{"compound": "Cu2MnHfS4", "space_group": "I-42m", "method": "PBEsol", "remark": "not the ground state", "energy of formation [eV/atom]": -0.74}
{"compound": "ZrPtS4", "system": "sheet, +1% uniaxial strain in its plane, at right angles to a shortest lattice vector", "method": "LDA", "electron affinity [eV]": 5.46}
{"compound": "tetragonal strontium zinc nitride (Sr₂ZnN₂)", "space_group": "I4/mmm, tetragonal", "system": "+2% biaxial strain parallel to (001)", "method": "PBEsol", "strain normal to the (001) plane [%]": -0.742}
{"compound": "cubic zirconium titanium nitride (ZrTi₃N₄)", "space_group": "Pm3̄m, cubic", "method": "PBEsol", "density of states within about 0.2 eV of the Fermi level [states/eV per atom]": 0.414}
{"compound": "In3AlP2Sb2", "space_group": "R3m", "system": "+0.5% uniaxial strain along [11-20]", "method": "PBEsol", "mean transverse strain [%]": -0.165}
{"compound": "GeSb₂S₄", "system": "two-dimensional (2D) nanosheet", "method": "PET-MAD-S 1.6 (machine-learned potential)", "remark": "doubtful: it includes the strain energy of another functional's geometry", "energy of formation [eV/atom]": -0.19}
{"compound": "rhombohedral ZrNb₄C₂N₃", "space_group": "R3m, rhombohedral", "system": "+0.8% biaxial strain parallel to (0001)", "method": "PBEsol", "strain normal to the (0001) plane [%]": -0.760}
{"compound": "half-Heusler LuPtSb", "space_group": "F-43m", "method": "LDA", "volume [Å³/atom]": 21.7}